Calculated properties

| formula | case | theory | remark | valence-band-edge shift from the wurtzite phase, referenced to the anions [eV] | conduction band minimum relative to that of the wurtzite phase, anion-aligned [eV] |
|---|---|---|---|---|---|
| held-flat layered hexagonal ZnO with S on the anion site at 2.08% occupancy | σ = 0, Zn48O47S supercell | HSE06 on r²SCAN+rVV10 geometries | not checked against measurements | 0.08 | 0.04 |
| planar-constrained hexagonal h-GaN with 4.17% of the cations replaced by Li and 4.17% by Ta | cell and ions relaxed to zero stress, single Ga44Li2Ta2N48 SQS cell | HSE06 on r²SCAN+rVV10 geometries | not checked against measurements | 0.46 | 0.00 |
| sphalerite-type ZnS with Ca occupying 16.7% of the cation sublattice | cell and ions relaxed to zero stress, single Zn40Ca8S48 SQS cell | HSE06 on r²SCAN+rVV10 geometries | not checked against measurements | -0.02 | -0.04 |
| Cr-substituted GaN in the layered hexagonal phase, kept flat, with Cr at 16.7% cation-site occupancy | cell and ions relaxed to zero stress, single Ga40Cr8N48 SQS cell | HSE06 on r²SCAN+rVV10 geometries | not checked against measurements | -0.74 | -0.25 |